Simulation summary

Within r2SCAN meta-GGA, a dangling bond on a Ga atom bonded to three N, with F added, near the interface of Si3N4 on the polar orientations of GaN (interface 1 (Si3N4 on Ga-polar GaN(0001)), 0.6 Å into the GaN) (remark: one site in one model; the site was built around H, so may be tight; a lower structure may be missing; not checked against measurements) is found to have a binding energy (positive if bound) relative to interstitial F 4.9 Å into the GaN (Fermi level at the VBM of GaN) of 3.41 eV, a binding energy (positive if bound) relative to interstitial F 4.9 Å into the GaN (Fermi level at mid-gap of GaN) of 4.32 eV and a binding energy (positive if bound) relative to interstitial F 4.9 Å into the GaN (Fermi level at the CBM of GaN) of 3.84 eV.